Computed values

## wurtzite gallium(III) nitride [P6_3mc, No. 186]
DFT (PBEsol) results
remark: doubtful
k (193 nm): 1.458